Computed values

SevenNet-0 (machine-learned potential) run on IrLa3Ni2Zn3 (space group P-62m, No. 189) finished: stiffness matrix element C44 = 24.33 GPa, polycrystalline Poisson's ratio ν (Hill average) = 0.392, longitudinal sound velocity vl (polycrystalline) = 3.494 km/s, isotropic aggregate VS = 1.472 km/s, Debye temperature ΘD from the average sound velocity = 182.1 K
MACE-MPA-0 (machine-learned potential) run on AlIn3N6Sc2 (space group P31m, No. 157) finished: stiffness matrix element C44 = 51.25 GPa, polycrystalline Poisson's ratio ν (Hill average) = 0.316
DFT-PBEsol run on Mg4O5V (space group I4/m, No. 87) (remark: not the ground state) finished: stiffness matrix element C44 = 115.8 GPa, maximum spin magnetic moment on a single atom = 2.276 μ_B, polycrystalline Poisson's ratio ν (Hill average) = 0.213, longitudinal sound velocity vl (polycrystalline) = 8.990 km/s, isotropic aggregate VS = 5.431 km/s, Debye temperature ΘD from the average sound velocity = 845.6 K
PET-OMat-S (machine-learned potential) run on Ni6PdPt2 (space group P42/mnm, No. 136) finished: stiffness matrix element C44 = 106.3 GPa, polycrystalline Poisson's ratio ν (Hill average) = 0.326, longitudinal sound velocity vl (polycrystalline) = 4.979 km/s, isotropic aggregate VS = 2.529 km/s, Debye temperature ΘD from the average sound velocity = 363.9 K
SevenNet-l3i5 (machine-learned potential) run on MgNiPt2 (space group I4/mmm, No. 139) finished: stiffness matrix element C44 = 81.94 GPa, polycrystalline Poisson's ratio ν (Hill average) = 0.351, longitudinal sound velocity vl (polycrystalline) = 4.307 km/s, isotropic aggregate VS = 2.061 km/s, Debye temperature ΘD from the average sound velocity = 282.2 K
DFT-PBEsol run on F2TlV (space group R-3m, No. 166) finished: stiffness matrix element C44 = -0.07 GPa, maximum spin magnetic moment on a single atom = 2.355 μ_B
PET-OMAD-S (machine-learned potential) run on InMg2N (space group P63/mmc, No. 194) finished: stiffness matrix element C44 = 12.29 GPa, polycrystalline Poisson's ratio ν (Hill average) = 0.291
PET-MAD-S 1.6 (machine-learned potential) run on ZnGeN2 (zinc germanium dinitride) (space group R3m, No. 160) finished: stiffness matrix element C44 = 78.49 GPa, polycrystalline Poisson's ratio ν (Hill average) = 0.266, longitudinal sound velocity vl (polycrystalline) = 6.811 km/s, isotropic aggregate VS = 3.846 km/s, Debye temperature ΘD from the average sound velocity = 563.8 K
DFT-HSE06 run on Cl3RbSr (space group P4/mbm, No. 127) finished: stiffness matrix element C44 = 8.46 GPa, polycrystalline Poisson's ratio ν (Hill average) = 0.300, longitudinal sound velocity vl (polycrystalline) = 3.583 km/s, isotropic aggregate VS = 1.914 km/s, Debye temperature ΘD from the average sound velocity = 195.4 K
PET-MAD-S 1.6 (machine-learned potential) run on CGa2Mo2 (space group P63/mmc, No. 194) finished: stiffness matrix element C44 = 70.56 GPa, polycrystalline Poisson's ratio ν (Hill average) = 0.299
PET-OMat-S (machine-learned potential) run on Ca4Pt2Pd (space group R-3m) finished: stiffness matrix element C44 = 25.09 GPa, polycrystalline Poisson's ratio ν (Hill average) = 0.317, longitudinal sound velocity vl (polycrystalline) = 3.578 km/s, isotropic aggregate VS = 1.851 km/s, Debye temperature ΘD from the average sound velocity = 212.5 K
MACE-MPA-0 (machine-learned potential) run on NPdTi2 (space group R-3m, No. 166) finished: stiffness matrix element C44 = 48.81 GPa, polycrystalline Poisson's ratio ν (Hill average) = 0.316, longitudinal sound velocity vl (polycrystalline) = 5.834 km/s, isotropic aggregate VS = 3.025 km/s, Debye temperature ΘD from the average sound velocity = 429.7 K
DFT-PBEsol run on Ga2GeS (space group I-42d, No. 122) finished: stiffness matrix element C44 = 43.37 GPa, polycrystalline Poisson's ratio ν (Hill average) = 0.277, longitudinal sound velocity vl (polycrystalline) = 4.889 km/s, isotropic aggregate VS = 2.716 km/s, Debye temperature ΘD from the average sound velocity = 320.4 K
PET-MAD-S 1.6 (machine-learned potential) run on Ag7Cu3 (space group P4/mmm, No. 123) finished: stiffness matrix element C44 = 51.08 GPa, polycrystalline Poisson's ratio ν (Hill average) = 0.346, longitudinal sound velocity vl (polycrystalline) = 3.709 km/s, isotropic aggregate VS = 1.801 km/s, Debye temperature ΘD from the average sound velocity = 241.1 K
PET-OMat-S (machine-learned potential) run on Cu8Si (space group I4/mmm, No. 139) finished: stiffness matrix element C44 = 76.86 GPa, polycrystalline Poisson's ratio ν (Hill average) = 0.346, longitudinal sound velocity vl (polycrystalline) = 5.012 km/s, isotropic aggregate VS = 2.430 km/s, Debye temperature ΘD from the average sound velocity = 356.5 K
PET-MAD-S 1.6 (machine-learned potential) run on AlMoTaTi (space group P4mm, No. 99) finished: stiffness matrix element C44 = 70.17 GPa, polycrystalline Poisson's ratio ν (Hill average) = 0.304, longitudinal sound velocity vl (polycrystalline) = 5.234 km/s, isotropic aggregate VS = 2.777 km/s, Debye temperature ΘD from the average sound velocity = 363.9 K
SevenNet-0 (machine-learned potential) run on CHf4N3 (space group P4/mmm, No. 123) finished: stiffness matrix element C44 = 83.20 GPa, polycrystalline Poisson's ratio ν (Hill average) = 0.310, longitudinal sound velocity vl (polycrystalline) = 5.418 km/s, isotropic aggregate VS = 2.844 km/s, Debye temperature ΘD from the average sound velocity = 415.0 K
MACE-MPA-0 (machine-learned potential) run on Al2O9Sr3Ti (space group P-3m1, No. 164) finished: stiffness matrix element C44 = 78.52 GPa, polycrystalline Poisson's ratio ν (Hill average) = 0.290, longitudinal sound velocity vl (polycrystalline) = 7.336 km/s, isotropic aggregate VS = 3.991 km/s, Debye temperature ΘD from the average sound velocity = 584.6 K
MACE-MPA-0 (machine-learned potential) run on Pt7Si2Zn (space group I4/mmm, No. 139) finished: stiffness matrix element C44 = 60.79 GPa, polycrystalline Poisson's ratio ν (Hill average) = 0.356, longitudinal sound velocity vl (polycrystalline) = 4.141 km/s, isotropic aggregate VS = 1.960 km/s, Debye temperature ΘD from the average sound velocity = 263.4 K
SevenNet-0 (machine-learned potential) run on Ba2Y2Ge2O (space group I4/mmm) finished: stiffness matrix element C44 = 12.84 GPa, polycrystalline Poisson's ratio ν (Hill average) = 0.320, longitudinal sound velocity vl (polycrystalline) = 3.681 km/s, isotropic aggregate VS = 1.892 km/s, Debye temperature ΘD from the average sound velocity = 207.9 K
MACE-MPA-0 (machine-learned potential) run on CuRu4Zr5 (space group P4/mmm, No. 123) finished: stiffness matrix element C44 = 45.08 GPa, polycrystalline Poisson's ratio ν (Hill average) = 0.347, longitudinal sound velocity vl (polycrystalline) = 5.221 km/s, isotropic aggregate VS = 2.529 km/s, Debye temperature ΘD from the average sound velocity = 325.0 K
MEAM (force field) run on CoFe3Mn3 (space group R3m, No. 160) (remark: not the ground state) finished: stiffness matrix element C44 = 35.51 GPa, polycrystalline Poisson's ratio ν (Hill average) = 0.370, longitudinal sound velocity vl (polycrystalline) = 5.349 km/s, isotropic aggregate VS = 2.426 km/s, Debye temperature ΘD from the average sound velocity = 356.4 K
DFT-PBEsol run on LaIrZn (space group P-6m2) finished: stiffness matrix element C44 = 28.13 GPa
MACE-MPA-0 (machine-learned potential) run on Ti2W5 (space group R-3m, No. 166) finished: stiffness matrix element C44 = 116.9 GPa, polycrystalline Poisson's ratio ν (Hill average) = 0.327